[r2SCAN+SOC] Ni3Ti-type TiPd₃, Pb replacing Ti (Pb_Ti) (site 2 of 2), site fraction 1/12 (remark: doubtful: it includes the strain energy of another functional's geometry): substitution energy E_sub = 1.6 eV
[MACE-MPA-0 (machine-learned potential)] CuSbTe in No. 62, Mn replacing Cu (Mn_Cu), site fraction 1/8: substitution energy E_sub = 0.4 eV
[r2SCAN-L] Ta₄N₅ in No. 87, Y replacing Ta (Y_Ta), site fraction 1/16 (remark: doubtful: it includes the strain energy of another functional's geometry): substitution energy E_sub = -0.6 eV
[r2SCAN+rVV10] Cs₂RbInI₄ in No. 10, S replacing I (S_I) (next to 3 Cs, 1 In and 2 Rb), site fraction 1/16 (remark: doubtful: it includes the strain energy of another functional's geometry): substitution energy E_sub = 1.7 eV
[DFT (r2SCAN)] TaZn₃ in No. 123, Ga replacing Zn (Ga_Zn) (next to 4 Ta and 8 Zn), site fraction 1/24: substitution energy E_sub = 0.3 eV
[hybrid DFT (HSE06)] BaSn₂F₅I in No. 51, Cl replacing F (Cl_F) (site 3 of 3), site fraction 1/20 (remark: doubtful: it includes the strain energy of another functional's geometry): substitution energy E_sub = 2.4 eV
[SOGGA11] MoSi2-type Au2Al in I4/mmm, Cd substituting for Al, 1 in 16 (remark: doubtful: it includes the strain energy of another functional's geometry): substitution energy E_sub = 1.1 eV
[DFT (r2SCAN)] Sc₂Al in No. 194, Zn replacing Al (Zn_Al), site fraction 1/12: substitution energy E_sub = 0.3 eV
[DFT (PBEsol)] YGaAl2N4 in Pm, Zn substituting for Ga, 1 in 4: substitution energy E_sub = 2.3 eV
[r2SCAN+SOC] Zr₂AgAl in No. 123, Zn replacing Al (Zn_Al), site fraction 1/8 (remark: doubtful: it includes the strain energy of another functional's geometry): substitution energy E_sub = 0.5 eV
[r2SCAN+SOC] Mg₄LaY in No. 216, Ag replacing Mg (Ag_Mg), site fraction 1/32 (remark: doubtful: it includes the strain energy of another functional's geometry): substitution energy E_sub = -0.3 eV
[DFT (PBEsol)] Ca₃Mg₂Cu₂As₄ in No. 164, Sc replacing Ca (Sc_Ca) (9-fold site), site fraction 1/9: substitution energy E_sub = 0.9 eV
[hybrid DFT (HSE06)] Ca₆As₃O₂ in No. 69, Sb replacing As (Sb_As) (8-fold site), site fraction 1/9 (remark: doubtful: it includes the strain energy of another functional's geometry): substitution energy E_sub = 0.7 eV
[hybrid DFT (HSE06)] MgPb₂Se₃ in No. 164, Bi replacing Se (Bi_Se) (next to 6 Pb), site fraction 1/12 (remark: doubtful: it includes the strain energy of another functional's geometry): substitution energy E_sub = 2.6 eV
[DFT (r2SCAN)] LiAgAl₂S₄ in No. 82, P replacing S (P_S), site fraction 1/16: substitution energy E_sub = 2.6 eV
[MACE-MPA-0 (machine-learned potential)] CaZnSbH in R-3m, Te substituting for Sb, 1 in 8: substitution energy E_sub = -0.5 eV
[r2SCAN+rVV10] TaIrNiZn in No. 119, Pt replacing Ir (Pt_Ir), site fraction 1/8 (remark: doubtful: it includes the strain energy of another functional's geometry): substitution energy E_sub = 0.2 eV
[hybrid DFT (HSE06)] gamma-titanium aluminide in No. 123, Si replacing Ti (Si_Ti), site fraction 1/16: substitution energy E_sub = 0.2 eV
[DFT (r2SCAN)] ordered LaAs₀.₅Sb₀.₅ in No. 166, Se replacing As (Se_As), site fraction 1/7: substitution energy E_sub = -1.3 eV
[hybrid DFT (HSE06)] InGa₅P₄As₂ in No. 8, Zn replacing Ga (Zn_Ga) (site 4 of 5), site fraction 1/15 (remark: doubtful: it includes the strain energy of another functional's geometry): substitution energy E_sub = 1.1 eV
[TM] Nb5WC2N4 in Imm2, Ta substituting for Nb (site 1 of 3), 1 in 10 (remark: doubtful: it includes the strain energy of another functional's geometry): substitution energy E_sub = 0.0 eV
[hybrid DFT (HSE06)] La₄Ag₃Sn in No. 139, In replacing Sn (In_Sn), site fraction 1/4: substitution energy E_sub = 0.6 eV
[rev-vdW-DF2] In₅GaAs₅Sb in No. 8, S replacing As (S_As) (site 1 of 5), site fraction 1/15 (remark: doubtful: it includes the strain energy of another functional's geometry): substitution energy E_sub = -0.6 eV
[DFT (r2SCAN)] HfZr₄TiN₆ in No. 156, Se replacing N (Se_N) (site 1 of 6), site fraction 1/18 (remark: doubtful): substitution energy E_sub = 3.5 eV